Calculated properties

According to DFT (r2SCAN), an O atom (bonded to 1 In, 1 Ga and 1 Zn; 3.11 Å from the defect) at interstitial H (charge -1; as H on metal; nearest metals Zn at 1.7 Å, Ga at 1.7 Å, Zn at 2.7 Å, Ga at 3.2 Å and Ga at 3.2 Å) in amorphous InGaZnO4 (remark: such values missed their lab check; a learned potential made the glass; usually not the lowest form at this charge) has a ¹⁷O C_Q of 4.93 MHz and an asymmetry ηQ of the quadrupole coupling tensor of 0.50.